{"compound": "near-interface V_Ga at the Al2O3/In0.5Ga0.5As(001) interface, As-terminated", "system": "interface 1 (Al2O3 on the upper As-terminated (001) face of In0.5Ga0.5As), 2.4 Å into In0.5Ga0.5As, bonded to 4 As", "method": "DFT (r2SCAN)", "remark": "one site in one model; one charge is only metastable; includes a wider rearrangement of the stack; the carrier is trapped on other atoms nearby; not converged with the cell's size; the same calculation in HSE06 missed its lab check", "trap energy ET − EV for the -1/-2 transition, with respect to the In0.5Ga0.5As valence band [eV]": 0.65, "trap energy ET − EV for the -2/-3 transition, with respect to the In0.5Ga0.5As valence band [eV]": 0.40}